Computed values

r²SCAN predicts that rhombohedral Cd₂In₃Sn₃O₁₂ (cadmium indium tin oxide) (R3) has a lattice mismatch strain with SrTiO₃(111) for the best simple match that retains symmetry of 0.0 %.